Calculations on an O atom (bonded to 1 In and 2 Ga; 3.80 Å from the defect) at interstitial H (charge -1; as H on metal; nearest metals In at 1.9 Å, In at 2.0 Å, Ga at 2.7 Å, In at 3.1 Å and Zn at 3.2 Å) in amorphous In-Ga-Zn oxide (In:Ga:Zn = 2:3:1) with DFT (r2SCAN) (remark: not checked against measurements; a learned potential made the glass; usually not the lowest form at this charge; includes a lasting rearrangement of the glass; without the cell's charged background, about 0.2 eV higher per unit of positive charge; with the core hole its sign may differ) yield an initial-state O 1s binding-energy shift (relative to its element's mean in the defect-free film) of 0.21 eV and an initial-state O 1s binding-energy shift (relative to the same atom without the defect) of -0.12 eV.
With DFT (r2SCAN), we obtain for an O atom (bonded to 3 Ga; 3.38 Å from the defect) at interstitial H (charge -1; as a hydroxyl; nearest metals Ga at 2.4 Å, In at 2.7 Å, In at 2.8 Å, Ga at 2.8 Å and In at 3.0 Å) in a-InGaO (In:Ga = 2:1) (remark: not checked against measurements; a learned potential made the glass; it may ionize in a larger cell; metals trap two of the electrons, and in HSE06 such forms are almost never as stable as charge +1; without the cell's charged background, about 0.2 eV higher per unit of positive charge; with the core hole its sign may differ) an initial-state O 1s binding-energy shift (relative to its element's mean in the defect-free film) of 0.49 eV and an initial-state O 1s binding-energy shift (relative to the same atom without the defect) of 0.04 eV.
Calculations on an O atom (bonded to 2 Ga and 1 Zn; to 3 Ga without the defect; 3.07 Å from the defect) at interstitial H (charge +1; as a hydroxyl; nearest metals Ga at 2.2 Å, Ga at 2.4 Å, Ga at 2.6 Å, Ga at 3.1 Å and Zn at 3.3 Å) in a-GaZnO (Ga:Zn = 2:1) with DFT (r2SCAN) (remark: not checked against measurements; a learned potential made the glass; without the cell's charged background, about 0.2 eV higher per unit of positive charge; with the core hole its sign may differ) yield an initial-state O 1s binding-energy shift (relative to its element's mean in the defect-free film) of -0.31 eV and an initial-state O 1s binding-energy shift (relative to the same atom without the defect) of -0.87 eV.
Calculations on an O atom (bonded to 4 In; 3.89 Å from the defect) at an O vacancy (charge +2; the missing O was bonded to 3 In and 1 Ga; nearest metals In at 2.2 Å, Ga at 2.2 Å, In at 2.3 Å, In at 2.5 Å and In at 3.3 Å) in a-InGaO (In:Ga = 3:1) with DFT (r2SCAN) (remark: not checked against measurements; a learned potential made the glass; the structure isn't a minimum in HSE06; without the cell's charged background, about 0.2 eV higher per unit of positive charge; with the core hole its sign may differ) yield an initial-state O 1s binding-energy shift (relative to its element's mean in the defect-free film) of 0.21 eV and an initial-state O 1s binding-energy shift (relative to the same atom without the defect) of 0.30 eV.